MS0 predicts that Zr₂HfNbSi₄Bi₄ in I4mm (remark: doubtful: it includes the strain energy of another functional's geometry) has an enthalpy of mixing ΔH_mix from the P4mm end members ZrNbSi₂Bi₂ and ZrHfSi₂Bi₂ of 1.758 meV atom⁻¹.